{"compound": "amorphous In-Ga oxide (In:Ga = 2:1)", "system": "O atom (bonded to 2 In and 1 Ga at 1.84 to 2.11 Å), defect-free, quenched sample 3", "method": "LAK on r2SCAN geometries", "remark": "such values missed their lab check; a learned potential made the glass; the sign means little, as η is near 1", "¹⁷O C_Q [MHz]": -3.79}
{"compound": "amorphous In-Ga-Zn oxide (In:Ga:Zn = 5:1:6)", "system": "O atom (bonded to 2 In and 1 Ga; 3.94 Å from the defect) at an O vacancy with one H 3.7 Å away (charge -1; as H on metal; the missing O was bonded to 2 In and 2 Zn; the metals nearest to the vacant site are Zn at 1.8 Å, In at 2.0 Å, Zn at 2.3 Å, In at 2.7 Å and In at 3.4 Å)", "method": "HSE06 on r2SCAN geometries", "remark": "such values missed their lab check; a learned potential made the glass; it may ionize in a larger cell; metals trap two of the electrons, and in HSE06 such forms are almost never as stable as charge +1", "¹⁷O C_Q [MHz]": 3.58}
{"compound": "a-Ga2O3", "system": "O atom (bonded to 3 Ga; 2.90 Å from the defect) at interstitial H (charge +1; as a hydroxyl; nearest metals Ga at 2.4 Å, Ga at 2.4 Å, Ga at 2.8 Å, Ga at 3.0 Å and Ga at 3.3 Å)", "method": "DFT-r2SCAN", "remark": "such values missed their lab check; a learned potential made the glass", "¹⁷O C_Q [MHz]": 5.09, "EFG asymmetry parameter η": 0.65}
{"compound": "amorphous In2O3", "system": "O atom (bonded to 4 In at 2.10 to 2.37 Å), defect-free, quenched sample 5", "method": "r2SCAN with semicore states", "remark": "such values missed their lab check; a learned potential made the glass", "¹⁷O C_Q [MHz]": 1.82}
{"compound": "amorphous indium zinc oxide with an atomic In:Zn ratio of 1:5", "system": "O atom (neighbours Zn at 1.95 Å (which has 5 O), Zn at 1.99 Å (4 O), Zn at 2.02 Å (4 O), In at 2.08 Å (4 O); 2.54 Å from the defect) at interstitial H (charge -1; as H on metal; nearest metals Zn at 1.7 Å, In at 1.9 Å, In at 2.8 Å, Zn at 2.8 Å and Zn at 2.9 Å)", "method": "DFT-r2SCAN", "remark": "such values missed their lab check; a learned potential made the glass; usually not the lowest form at this charge", "¹⁷O C_Q [MHz]": 1.46, "EFG asymmetry parameter η": 0.52}
{"compound": "amorphous oxide with a metal composition of In:Ga:Zn = 2:1:1", "system": "O atom (bonded to 2 In and 1 Ga; 3.85 Å from the defect) at an O vacancy holding one H (charge -1; as H on metal; the missing O was bonded to 1 Ga and 2 Zn; nearest metals Zn at 1.6 Å, Ga at 1.6 Å, Zn at 2.6 Å, Zn at 2.7 Å and Zn at 3.4 Å)", "method": "LAK on r2SCAN geometries", "remark": "such values missed their lab check; a learned potential made the glass; it may ionize in a larger cell; metals trap two of the electrons, and in HSE06 such forms are almost never as stable as charge +1", "¹⁷O C_Q [MHz]": 4.54}
{"compound": "amorphous oxide with a metal composition of In:Ga:Zn = 2:1:3", "system": "O atom (bonded to 2 In and 2 Zn; 3.06 Å from the defect) at an O vacancy with one H 3.6 Å away (charge -1; as H on metal; the missing O was bonded to 1 In, 2 Ga and 1 Zn; the metals nearest to the vacant site are Ga at 1.3 Å, In at 1.7 Å, Zn at 2.7 Å, Ga at 3.1 Å and Zn at 3.3 Å)", "method": "LAK on r2SCAN geometries", "remark": "such values missed their lab check; a learned potential made the glass; metals trap two of the electrons, and in HSE06 such forms are almost never as stable as charge +1; the sign means little, as η is near 1", "¹⁷O C_Q [MHz]": -1.94}
{"compound": "amorphous oxide with a metal composition of In:Ga:Zn = 2:3:1", "system": "O atom (bonded to 1 Ga and 2 Zn; 2.90 Å from the defect) at interstitial H (charge -1; as a hydroxyl; nearest metals Ga at 2.3 Å, In at 2.8 Å, In at 2.8 Å, In at 2.9 Å and Ga at 2.9 Å)", "method": "DFT-r2SCAN", "remark": "such values missed their lab check; a learned potential made the glass; metals trap two of the electrons, and in HSE06 such forms are almost never as stable as charge +1; includes a lasting rearrangement of the glass", "¹⁷O C_Q [MHz]": 4.47, "EFG asymmetry parameter η": 0.64}
{"compound": "amorphous oxide with a metal composition of In:Ga:Zn = 1:3:6", "system": "O atom (bonded to 4 Zn; 2.83 Å from the defect) at interstitial H (charge -1; as H on metal; nearest metals In at 1.8 Å, Zn at 1.9 Å, Zn at 2.5 Å, Zn at 3.0 Å and Zn at 3.0 Å)", "method": "HSE06 on r2SCAN geometries", "remark": "such values missed their lab check; a learned potential made the glass; usually not the lowest form at this charge", "¹⁷O C_Q [MHz]": -1.45}
{"compound": "amorphous indium gallium oxide with an atomic In:Ga ratio of 3:1", "system": "O atom (bonded to 3 In and 1 Ga; 3.01 Å from the defect) at interstitial H (charge -1; as H on metal; nearest metals Ga at 1.7 Å, In at 2.3 Å, Ga at 2.9 Å, Ga at 3.2 Å and In at 3.3 Å)", "method": "HSE06 on r2SCAN geometries", "remark": "such values missed their lab check; a learned potential made the glass; usually not the lowest form at this charge; the sign means little, as η is near 1", "¹⁷O C_Q [MHz]": -1.74}
{"compound": "amorphous oxide with a metal composition of In:Ga:Zn = 1:2:1", "system": "O atom (bonded to 2 In, 1 Ga and 1 Zn; 4.00 Å from the defect) at an O vacancy (charge 0; the missing O was bonded to 2 Ga and 1 Zn; nearest metals Zn at 1.6 Å, Ga at 1.7 Å, Ga at 2.3 Å, Ga at 2.8 Å and Zn at 3.7 Å)", "method": "LAK on r2SCAN geometries", "remark": "such values missed their lab check; a learned potential made the glass", "¹⁷O C_Q [MHz]": 2.23}
{"compound": "amorphous oxide with a metal composition of In:Ga:Zn = 4:1:1", "system": "O atom (bonded to 3 In and 1 Zn; 2.39 Å from the defect) at two interstitial H from a split H2 (charge 0; as one H on metal and a hydroxyl; the metals nearest to either H are In at 1.8 Å, In at 2.6 Å, In at 2.6 Å, In at 2.6 Å and In at 2.7 Å)", "method": "HSE06 on r2SCAN geometries", "remark": "such values missed their lab check; a learned potential made the glass", "¹⁷O C_Q [MHz]": 4.24}
{"compound": "amorphous gallium zinc oxide with an atomic Ga:Zn ratio of 1:2", "system": "O atom (bonded to 2 Ga and 2 Zn; 3.64 Å from the defect) at an O vacancy (charge 0; the missing O was bonded to 1 Ga and 3 Zn; nearest metals Ga at 1.4 Å, Zn at 1.6 Å, Zn at 2.2 Å, Zn at 2.3 Å and Zn at 3.2 Å)", "method": "DFT-r2SCAN", "remark": "such values missed their lab check; a learned potential made the glass", "¹⁷O C_Q [MHz]": 1.80, "EFG asymmetry parameter η": 0.34}
{"compound": "low-density amorphous structure of InGaZnO4 at 4.75 grams per cubic centimetre", "system": "O atom (bonded to 1 Ga and 2 Zn; 3.09 Å from the defect) at two interstitial H from a split H2 (charge 0; as one H on metal and a hydroxyl; the metals nearest to either H are Zn at 1.6 Å, Ga at 2.5 Å, Zn at 2.5 Å, Ga at 3.2 Å and In at 3.7 Å)", "method": "DFT-r2SCAN", "remark": "such values missed their lab check; a learned potential made the glass", "¹⁷O C_Q [MHz]": 4.70, "EFG asymmetry parameter η": 0.77}
{"compound": "amorphous oxide with a metal composition of In:Ga:Zn = 3:2:1", "system": "O atom (bonded to 2 In and 1 Ga; 3.78 Å from the defect) at interstitial H (charge -1; as H on metal; nearest metals In at 1.9 Å, In at 1.9 Å, Zn at 2.3 Å, In at 2.7 Å and Ga at 3.3 Å)", "method": "LAK on r2SCAN geometries", "remark": "such values missed their lab check; a learned potential made the glass; usually not the lowest form at this charge", "¹⁷O C_Q [MHz]": 5.50}
{"compound": "amorphous oxide with a metal composition of In:Ga:Zn = 3:1:2", "system": "O atom (neighbours Ga at 1.95 Å (which has 4 O), In at 2.15 Å (5 O), In at 2.17 Å (6 O), Zn at 2.28 Å (4 O); 2.02 Å from the defect) at an O vacancy holding one H (charge -1; as H on metal; the missing O was bonded to 1 In and 2 Zn; nearest metals Zn at 1.8 Å, Zn at 2.0 Å, In at 2.1 Å, In at 3.3 Å and Ga at 3.4 Å)", "method": "LAK on r2SCAN geometries", "remark": "such values missed their lab check; a learned potential made the glass; it may ionize in a larger cell; metals trap two of the electrons, and in HSE06 such forms are almost never as stable as charge +1", "¹⁷O C_Q [MHz]": 2.35, "EFG asymmetry parameter η": 0.66}
{"compound": "amorphous indium zinc oxide with an atomic In:Zn ratio of 1:3", "system": "O atom (bonded to 1 In and 3 Zn; 3.95 Å from the defect) at an O vacancy holding two H (charge +2; as one H on metal and a hydroxyl; the missing O was bonded to 3 In and 1 Zn; nearest metals Zn at 1.7 Å, In at 2.0 Å, In at 2.6 Å, In at 3.0 Å and In at 3.6 Å)", "method": "HSE06 on r2SCAN geometries", "remark": "such values missed their lab check; a learned potential made the glass", "¹⁷O C_Q [MHz]": -0.70}
{"compound": "amorphous In-Ga oxide (In:Ga = 1:2)", "system": "O atom (bonded to 2 In and 2 Ga at 1.83 to 2.33 Å), defect-free, quenched sample 3", "method": "LAK on r2SCAN geometries", "remark": "such values missed their lab check; a learned potential made the glass", "¹⁷O C_Q [MHz]": -2.15}
{"compound": "amorphous oxide with a metal composition of In:Ga:Zn = 1:1:2", "system": "O atom (bonded to 1 In, 1 Ga and 2 Zn; 2.92 Å from the defect) at an O vacancy (charge +2; the missing O was bonded to 4 In; nearest metals In at 2.3 Å, In at 2.4 Å, In at 2.4 Å, Zn at 2.8 Å and In at 3.3 Å)", "method": "DFT-r2SCAN", "remark": "such values missed their lab check; a learned potential made the glass; includes a lasting rearrangement of the glass", "¹⁷O C_Q [MHz]": -3.29, "EFG asymmetry parameter η": 0.15}
{"compound": "amorphous gallium zinc oxide with an atomic Ga:Zn ratio of 1:1", "system": "O atom (bonded to 2 Ga and 2 Zn at 1.88 to 2.11 Å), no defects, quench #3", "method": "r2SCAN with semicore states", "remark": "such values missed their lab check; a learned potential made the glass; the sign means little, as η is near 1", "¹⁷O C_Q [MHz]": -2.39}
{"compound": "amorphous gallium zinc oxide with an atomic Ga:Zn ratio of 5:1", "system": "O atom (bonded to 3 Ga; 3.79 Å from the defect) at an O vacancy holding two H (charge +2; as one H on metal and a hydroxyl; the missing O was bonded to 3 Ga; nearest metals Ga at 1.6 Å, Ga at 2.6 Å, Ga at 3.0 Å, Ga at 3.3 Å and Ga at 3.3 Å)", "method": "HSE06 on r2SCAN geometries", "remark": "such values missed their lab check; a learned potential made the glass", "¹⁷O C_Q [MHz]": 5.24}
{"compound": "amorphous gallium zinc oxide with an atomic Ga:Zn ratio of 1:5", "system": "O atom (bonded to 3 Zn; 3.07 Å from the defect) at an O vacancy with one H 2.5 Å away (charge -1; as H on metal; the missing O was bonded to 1 Ga and 3 Zn; the metals nearest to the vacant site are Ga at 1.6 Å, Zn at 1.6 Å, Zn at 1.7 Å, Zn at 2.5 Å and Ga at 3.2 Å)", "method": "HSE06 on r2SCAN geometries", "remark": "such values missed their lab check; a learned potential made the glass; metals trap two of the electrons, and in HSE06 such forms are almost never as stable as charge +1", "¹⁷O C_Q [MHz]": 4.37}
{"compound": "amorphous oxide with a metal composition of In:Ga:Zn = 3:1:1", "system": "O atom (bonded to 3 In and 1 Zn; to 2 In and 1 Zn without the defect; 1.91 Å from the defect) at an O vacancy with one H 3.6 Å away (charge -1; as H on metal; the missing O was bonded to 2 In and 1 Zn; the metals nearest to the vacant site are In at 1.6 Å, In at 2.1 Å, In at 2.2 Å, Zn at 2.6 Å and Zn at 3.1 Å)", "method": "DFT-r2SCAN", "remark": "such values missed their lab check; a learned potential made the glass; it may ionize in a larger cell; metals trap two of the electrons, and in HSE06 such forms are almost never as stable as charge +1", "¹⁷O C_Q [MHz]": 3.70, "EFG asymmetry parameter η": 0.48}
{"compound": "amorphous indium zinc oxide with an atomic In:Zn ratio of 2:1", "system": "O atom (bonded to 4 In and 1 Zn at 2.13 to 2.50 Å), no defects, quench #4", "method": "r2SCAN with semicore states", "remark": "such values missed their lab check; a learned potential made the glass", "¹⁷O C_Q [MHz]": -1.56}
{"compound": "amorphous oxide with a metal composition of In:Ga:Zn = 1:1:4", "system": "O atom (bonded to 1 In, 1 Ga and 2 Zn at 1.84 to 2.19 Å), no defects, quench #5", "method": "r2SCAN with semicore states", "remark": "such values missed their lab check; a learned potential made the glass", "¹⁷O C_Q [MHz]": 1.53}
{"compound": "amorphous In-Ga-Zn oxide (In:Ga:Zn = 1:3:2)", "system": "O atom (bonded to 2 Ga and 1 Zn; 3.62 Å from the defect) at an O vacancy holding one H (charge -1; as H on metal; the missing O was bonded to 2 Ga and 2 Zn; nearest metals Ga at 1.8 Å, Zn at 2.2 Å, Ga at 2.4 Å, Zn at 3.3 Å and Ga at 3.6 Å)", "method": "HSE06 on r2SCAN geometries", "remark": "such values missed their lab check; a learned potential made the glass; metals trap two of the electrons, and in HSE06 such forms are almost never as stable as charge +1", "¹⁷O C_Q [MHz]": 4.60}
{"compound": "amorphous oxide with a metal composition of In:Ga:Zn = 10:1:1", "system": "O atom (bonded to 4 In; 2.63 Å from the defect) at interstitial H (charge +1; as a hydroxyl; nearest metals In at 2.8 Å, In at 2.9 Å, In at 2.9 Å, In at 3.0 Å and In at 3.0 Å)", "method": "DFT-r2SCAN", "remark": "such values missed their lab check; a learned potential made the glass; includes a lasting rearrangement of the glass", "¹⁷O C_Q [MHz]": 1.29, "EFG asymmetry parameter η": 0.71}
{"compound": "amorphous In-Ga oxide (In:Ga = 1:1)", "system": "O atom (bonded to 3 In and 1 Ga; 3.52 Å from the defect) at an O vacancy holding one H (charge +1; as H on metal; the missing O was bonded to 3 In and 1 Ga; nearest metals Ga at 1.9 Å, In at 2.3 Å, In at 2.6 Å, In at 2.7 Å and Ga at 3.6 Å)", "method": "LAK on r2SCAN geometries", "remark": "such values missed their lab check; a learned potential made the glass", "¹⁷O C_Q [MHz]": -1.96}
{"compound": "amorphous gallium zinc oxide with an atomic Ga:Zn ratio of 2:1", "system": "O atom (bonded to 2 Ga and 1 Zn; 3.54 Å from the defect) at interstitial H (charge +1; as a hydroxyl; nearest metals Zn at 2.3 Å, Ga at 2.4 Å, Zn at 2.5 Å, Ga at 2.7 Å and Ga at 3.2 Å)", "method": "HSE06 on r2SCAN geometries", "remark": "such values missed their lab check; a learned potential made the glass; includes a lasting rearrangement of the glass", "¹⁷O C_Q [MHz]": 6.07}
{"compound": "amorphous In-Ga oxide (In:Ga = 1:5)", "system": "O atom (bonded to 2 In and 2 Ga; 3.50 Å from the defect) at an O vacancy (charge +2; the missing O was bonded to 1 In and 2 Ga; nearest metals Ga at 1.9 Å, In at 2.2 Å, Ga at 2.3 Å, Ga at 3.2 Å and Ga at 3.3 Å)", "method": "DFT-r2SCAN", "remark": "such values missed their lab check; a learned potential made the glass", "¹⁷O C_Q [MHz]": 2.95, "EFG asymmetry parameter η": 0.28}
{"compound": "amorphous oxide with a metal composition of In:Ga:Zn = 5:1:3", "system": "O atom (bonded to 3 In and 1 Zn; 3.80 Å from the defect) at an O vacancy with one H 3.7 Å away (charge +1; as H on metal; the missing O was bonded to 3 In and 1 Zn; the metals nearest to the vacant site are Zn at 1.6 Å, In at 2.1 Å, In at 2.6 Å, Zn at 3.0 Å and In at 3.0 Å)", "method": "LAK on r2SCAN geometries", "remark": "such values missed their lab check; a learned potential made the glass", "¹⁷O C_Q [MHz]": 2.41}
{"compound": "amorphous indium zinc oxide with an atomic In:Zn ratio of 5:1", "system": "O atom (bonded to 4 In; 3.62 Å from the defect) at interstitial H (charge -1; as a hydroxyl; nearest metals Zn at 2.6 Å, In at 2.6 Å, In at 2.7 Å, In at 2.8 Å and In at 2.8 Å)", "method": "HSE06 on r2SCAN geometries", "remark": "such values missed their lab check; a learned potential made the glass; it may ionize in a larger cell; metals trap two of the electrons, and in HSE06 such forms are almost never as stable as charge +1; includes a lasting rearrangement of the glass", "¹⁷O C_Q [MHz]": 2.17}